Computed values

1. Cu, film, in (110) orientation,, about 11 Å thick, with Sb for the outermost Cu: r²SCAN calculated electronic band gap 0.0 eV
2. rhombohedral In2PAs (R3m), Si_In center (next to 4 As), 25% Si: GGA-PBEsol (remark: doubtful) net spin magnetic moment per cell 0.089 μB, maximum spin magnetic moment on a single atom 0.025 μB